Calculated properties

[WC] MgGa₅ (R32), Vac_{Ga}[0] center (next to 10 Ga and 2 Mg), Ga-rich limit, 24-atom supercell (remark: doubtful: it includes the strain energy of another functional's geometry): E_f = 0.44 eV
[DFT-LDA] ordered Hg₀.₂₅Zn₀.₇₅Te (Pm), Vac_{Te}[0] center (site 3 of 4), 32-atom cell, chemical potentials of the pure elements (remark: doubtful: it includes the strain energy of another functional's geometry): E_f = 2.38 eV
[r2SCAN+SOC] TaMo₃S₇Te (P3m1), Vac_{S}[0] center (site 1 of 7), 36-atom cell, chemical potentials of the pure elements (remark: doubtful: it includes the strain energy of another functional's geometry): E_f = 2.99 eV
[DFT (PBEsol)] Ti₆AlAs₂ (P31m), Vac_{Ti}[0] center (11-fold site), 27-atom cell, chemical potentials of the pure elements (remark: doubtful: a label or description may not fit the structure that was computed): E_f = 0.76 eV
[rVV10] ZrSn₄S₂Se₈ (P1), Vac_{Se}[0] center (site 5 of 8), 30-atom cell, chemical potentials of the pure elements: E_f = 1.53 eV
[DFT-LDA] Sc₃RuPt₂ (P4/mmm), Vac_{Pt}[0] center, 24-atom cell, chemical potentials of the pure elements (remark: doubtful: it includes the strain energy of another functional's geometry): E_f = 2.83 eV
[hybrid DFT (HSE06)] TiMo6CrN8 (P-1), neutral C interstitial, 32-atom cell, from the pure elements (remark: doubtful: it includes the strain energy of another functional's geometry): E_f = 3.14 eV
[hybrid DFT (HSE06)] Zr2PdS4 (I41/amd), neutral S interstitial, 28-atom cell, from the pure elements (remark: doubtful: it includes the strain energy of another functional's geometry): E_f = 0.95 eV
[DFT (r2SCAN)] Ca2GeP2 (Cmc21), neutral P vacancy (5-fold site), 30-atom cell, from the pure elements: E_f = 1.88 eV
[hybrid DFT (HSE06)] Al6N5P (P31m), neutral N-on-Al antisite (site 2 of 3), 36-atom cell, from the pure elements: E_f = 10.60 eV
[hybrid DFT (HSE06)] Sc₃TlB (Pm3̄m), Tl_{Sc}[0] center, 35-atom cell, chemical potentials of the pure elements (remark: doubtful: it includes the strain energy of another functional's geometry): E_f = 1.16 eV
[DFT (r2SCAN)] FePd₉Ag₂ (P4/mmm), Pd_{Ag}[0] center, 24-atom cell, chemical potentials of the pure elements: E_f = -0.02 eV